Computed values

Crystal & Symmetry & Method & Result \\
\hline
IO4Y3 & P4/mmm & r2SCAN meta-GGA & calculated density 5.27 g/cm³; energy above the convex hull of competing phases 123 meV atom⁻¹; cohesive energy of the solid 6.55 eV per atom \\
AsCuHoO & P4/nmm & r2SCAN meta-GGA & calculated density 8.27 g/cm³; energy above the convex hull of competing phases 22 meV atom⁻¹; total DOS at the Fermi energy 0.42 per eV per atom \\
Cu5Co4AlO10 & R-3m & r²SCAN+U & calculated density 6.23 g/cm³; energy above the convex hull of competing phases 2 meV atom⁻¹ \\
MgO5Zn4 & P3m1 & r2SCAN meta-GGA & calculated density 5.14 g/cm³; energy above the convex hull of competing phases 22 meV atom⁻¹; cohesive energy of the solid 4.06 eV per atom \\
CuLuMgTe3 & R3m & r2SCAN meta-GGA & calculated density 6.06 g/cm³; energy above the convex hull of competing phases 50 meV atom⁻¹; cohesive energy of the solid 3.76 eV per atom \\
Ba2Pd & I41/amd & r2SCAN meta-GGA & calculated density 4.58 g/cm³; energy above the convex hull of competing phases 20 meV atom⁻¹; cohesive energy of the solid 3.16 eV per atom; total DOS at the Fermi energy 0.60 per eV per atom \\
Ba2LaAs2Cl & P-3m1 & DFT (PBEsol) & calculated density 5.09 g/cm³; energy above the convex hull of competing phases 19 meV atom⁻¹ \\
Ag3CuI4 & P-43m & r²SCAN+rVV10 & calculated density 5.72 g/cm³; energy above the convex hull of competing phases 28 meV atom⁻¹; cohesive energy of the solid 2.65 eV per atom \\
Ba4K2O24Sb2Sn7 & C2/m & r2SCAN meta-GGA & calculated density 5.51 g/cm³; cohesive energy of the solid 4.82 eV per atom \\
FeIr2Sn & P4/mmm & r2SCAN meta-GGA & calculated density 15.27 g/cm³; energy above the convex hull of competing phases 195 meV atom⁻¹; cohesive energy of the solid 5.58 eV per atom; total DOS at the Fermi energy 0.12 per eV per atom \\
Br6Ca3Cl2Na2 & R-3m & r²SCAN+rVV10 & calculated density 2.90 g/cm³; energy above the convex hull of competing phases 27 meV atom⁻¹; cohesive energy of the solid 3.80 eV per atom \\
Li2NbS4V & Pmma & r²SCAN+rVV10 & calculated density 3.90 g/cm³; energy above the convex hull of competing phases 24 meV atom⁻¹; cohesive energy of the solid 4.84 eV per atom \\